DFT results

Task: estimate the r²SCAN result for SnGaLa (P3m1).
Answer: wavelength of the dip in reflectivity 570 nm and dip reflectance 48 %